Calculated properties

* O vacancy with added 2 H near the interface of nitrided SiO2 on the polar faces of 4H-SiC, 0.9 Å into the amorphous SiO2 from interface 1, the Si face, (0001), of 4H-SiC against nitrided SiO2: r²SCAN (remark: one site in one model; a metastable level in HSE06; the same calculation in HSE06 missed its lab check) thermodynamic transition level ε(+2/+1) relative to the 4H-SiC valence band maximum 1.10 eV